When the reaction Al(acac)2* + F* → Al vacancy + AlF(acac)2(g) at a top Al atom (originally bonded to 3 F and 3 O) on fluorinated α-Al2O3(0001), with 10.2 F per nm² (in a rebuilt form of the surface, 1.37 nm² cell) is calculated with RPBE//r2SCAN+rVV10 (remark: not checked against measurements; crowded by its periodic images; the starting site has a lower form; the surface has many rebuilt forms, and lower ones may exist), the energy required for desorption of the etch product is 2.25 eV. When the reaction Hf(NMe2)* + 3 Cl* → Hf vacancy + HfCl3(NMe2)(g) at a top Hf atom (originally bonded to 4 O and 3 Cl) on chlorinated monoclinic HfO2(-111), with 9.2 Cl per nm² (1.31 nm² cell) is calculated with RPBE//r2SCAN+rVV10 (remark: not checked against measurements; includes the strain of a crowded layer; may include a rearrangement of the surface), the energy required for desorption of the etch product is -0.49 eV.